DFT-HSE06 gives TaTiN$_2$ (Pmma, no. 51) a theoretical E$_g$ of 0.0 eV. optB88-vdW gives ReMoS$_3$Te (P3m1, no. 156) (under 6 GPa) a theoretical E$_g$ of 0.0 eV. vdW-DF3-opt2 gives CsTlSnF$_6$ (P312, no. 149) an electron effective mass of 2.03 m0. MACE-MPA-0+D3(BJ) (machine-learned potential) gives Ba$_2$LaTaS$_6$ (R$\bar{3}$, no. 148) an average volume per atom of 27 Å³/atom. DFT-PBEsol predicts that InAlS$_2$ (I4/mcm, no. 140) has a bulk modulus B$_0$ of 40 GPa. rev-vdW-DF2 gives In$_2$Al$_2$P$_3$Sb (Pmm2, no. 25) (remark: doubtful) a harmonic mean of the directional hole effective masses of 0.315 m0. PET-OMAD-S (machine-learned potential) predicts that Na$_2$Sb$_2$STe$_2$Se (P1, no. 1) has a formation energy per atom of -0.5 eV/atom. DFT (LDA) gives VGaF$_6$ (R$\bar{3}$, no. 148) (remark: doubtful: it relaxed to a cell whose proportions differ from the given one's by over 8%) an average volume per atom of 11 Å³/atom.